Computed values

At the r²SCANh level, CuGaSi2AsP3 in P1 shows a magnetic moment of 0.00 μB per atom.
At the r2SCAN level, orthorhombic Fe4Co2TeSe5 in Pmm2 shows a magnetic moment of 0.00 μB per atom.
At the PBEsol level, orthorhombic Be2Nb2MgGe2 in Immm shows a magnetic moment of 0.00 μB per atom.
At the HSE06 level, hexagonal AlGa3N4 in P6_3mc shows a magnetic moment of 0.00 μB per atom.
According to r2SCAN, rhombohedral TiCoSe in R3m (remark: the magnetic order is undecided) has a magnetic moment of 0.00 μB per atom.
At the r²SCAN+rVV10 level, orthorhombic Ir2Tb2Li in Immm (remark: 4f moments left out) shows a magnetic moment of 0.00 μB per atom.
According to r2SCAN, orthorhombic IrOs3Ba2B3C in Pmm2 has a magnetic moment of 0.00 μB per atom.
According to r2SCAN, orthorhombic CoMn3 in Immm (remark: the magnetic order is undecided) has a magnetic moment of 0.00 μB per atom.
According to r²SCAN+U, monoclinic Hg3CuO4 in P2_1/c has a magnetic moment of 0.00 μB per atom.
At the r²SCAN+rVV10 level, tetragonal Pb2RbCs in I4_1/acd shows a magnetic moment of 0.00 μB per atom.
At the HSE06 level, ScRhTe in F-43m shows a magnetic moment of 0.00 μB per atom.
According to r2SCAN, tetragonal WTi4SiB2 in I4/mcm has a magnetic moment of 0.00 μB per atom.
According to r2SCAN, rhombohedral Al2CoFe4Ti in R3m has a magnetic moment of 1.15 μB per atom.
At the r2SCAN level, orthorhombic Tl2Si2O5 in Pbcn shows a magnetic moment of 0.00 μB per atom.
According to r²SCAN+rVV10, K2HgZn2SnTe6 in C2/c has a magnetic moment of 0.00 μB per atom.
According to HSE06, rhombohedral Al3Zn3N5 in R3m has a magnetic moment of 0.00 μB per atom.
At the r2SCAN level, GeSi11C12 in Pm shows a magnetic moment of 0.00 μB per atom.
According to HSE06, orthorhombic barium nickelate (BaNiO3) in Pnma has a magnetic moment of 0.00 μB per atom.
According to HSEsol, tetragonal In3AuPd2Ti3Li2 in I4mm (remark: the magnetic order is undecided) has a magnetic moment of 0.03 μB per atom.
At the vdW-DF-cx level, monoclinic Nb2TiTe6 in C2/m shows a magnetic moment of 0.00 μB per atom.
At the r2SCAN level, Be2GaVO6 in P-1 shows a magnetic moment of 0.00 μB per atom.
At the HSEsol level, orthorhombic CaI2Cl4 in Imma shows a magnetic moment of 0.00 μB per atom.
According to r2SCAN, Tl2Zn3Se4 in P2/c has a magnetic moment of 0.00 μB per atom.
At the r²SCAN+rVV10 level, monoclinic Bi3NaS4 in C2/m shows a magnetic moment of 0.00 μB per atom.